{"compound": "Ti₃Ag", "space_group": "P6₃/mmc, hexagonal", "method": "PBEsol+SOC", "remark": "doubtful: it includes the strain energy of another functional's geometry", "mixing energy relative to Ti and Ag in the P63/mmc structure [meV/atom]": 82.87}